Calculated properties

At the r²SCAN+rVV10 level, neutral V(Cd) in Cd2Sn2SbAs3 [C2] (Cd-rich) shows a formation energy E_f of 2.1 eV.
According to DFT-r2SCAN, the LiCuAl2 (100) surface [Fm-3m] has a surface energy γ of 0.8 J/m^2.
According to DFT-r2SCAN, Mg2Ti3N2 [P-3m1] has a mass density of 3.70 g/cc, a formation energy with respect to competing phases of 70 meV per atom, a cohesive energy of 4.99 eV atom⁻¹ and a N(E_F) of 0.43 per eV per atom.
At the r²SCAN+rVV10 level, NaOH [P21/m] shows a formation energy of -1.5 eV atom⁻¹. Experimentally, NaOH (Cmcm) has a formation enthalpy of -425.61 kJ/mol (298.15 K).
According to DFT (LDA), Pd2PtAl6 [P-3m1] (compare: elements) has a LDA equilibrium volume of 16.62 A^3/atom and a LDA-calculated formation enthalpy ΔH_f at 0 K of -0.740 eV atom⁻¹.
According to DFT-r2SCAN, Cu2TiO3 [Pccm] has a formation energy of -1.9 eV atom⁻¹.
According to DFT-r2SCAN, LaAc2V2N6 [I4/mmm] has a modulus of rigidity of 78 GPa and an E-modulus of 200 GPa.
At the r²SCAN+U+rVV10 level, CuCrO4 [Cmcm] shows a modulus of rigidity of 33 GPa and an E-modulus of 87 GPa.